Calculated properties

DFT-r2SCAN gives the (011) surface of ScVO2(SeO3)2 (P21/c) (ending in half a plane of O over Se, O, O, half a plane of O and ScO, from the bulk band edges) a VBM depth below vacuum of 7.4 eV.